First-principles data

| Formula | Space group | Theory | ΔHf [eV/atom] |
|---|---|---|---|
| Am4S7 | P-42m | r2SCAN | -1.8 |
| Y₂TiNi₃Ge₄ | P4̄m2, No. 115 | r2SCAN | -0.7 |
| La₃RhAl₃Si₂ | P6̄2m, No. 189 | r2SCAN | -0.8 |
| SrAu5Al | I-4m2 | r2SCAN | -0.5 |
| CaZrZn | I4/mmm, No. 139 | r2SCAN | -0.1 |
| RbLiCu₂(SO₄)₂(OH)·H₂O | Cm, No. 8 | r2SCAN | -1.4 |
| CaCo₃Rh₃As₄ | P6̄m2, No. 187 | r2SCAN | -0.5 |
| Sr₂BiSbO₆ | P2₁/c, No. 14 | r2SCAN | -2.2 |